Computed values

According to r2SCAN meta-GGA, the (100) surface of Ge2Si2C (space group Imm2) (7.1 Å film) (remark: doubtful: the cells may differ in a second way, such as a distortion that only some of them made, so their differences needn't come from the stated change) has a distance between the top and bottom atomic planes of the slab of 6.623 Å.
At the DFT (PBEsol) level, C substituting for N in Mo3Pd2N (space group P4132) (1 in 4) shows a D(E) averaged from about 0.4 eV below to about 0.4 eV above E_F of 0.593 states/eV per atom.
At the rVV10 level, a free-standing 2D crystal of BiSbSe₃ (space group Pmn2₁) (1L) shows a theoretical minimum direct band gap of 0.983 eV.
At the HSE06 hybrid DFT level, the (112̄0) IrB₃ surface (space group P6₃/mmc) (film 4.4 angstroms in thickness) shows a D(E) averaged from about 0.2 eV below to about 0.2 eV above E_F of 0.256 states/eV per atom.
According to HSE06 hybrid DFT, the Cd_Sn defect in Zr₅Sn₃ (space group P6₃/mcm) (1 out of 12) has a D(E) averaged from about 0.4 eV below to about 0.4 eV above E_F of 0.442 states/eV per atom.
At the rVV10 level, a neutral C interstitial in MnTe2 (space group Cmcm) (24-atom cell) shows a largest displacement of a host atom of 0.397 Å.
According to r2SCAN meta-GGA, the Pt_Zn defect in LiNbO3-type zinc metatitanate (space group R3c) (1 out of 8) has a substitution energy E_sub of 4.3 eV.
According to DFT (PBEsol), the (110) MgLaCuZn surface (space group F4̄3m) (film 4.9 angstroms in thickness) has a D(E) averaged from about 0.2 eV below to about 0.2 eV above E_F of 0.859 states/eV per atom.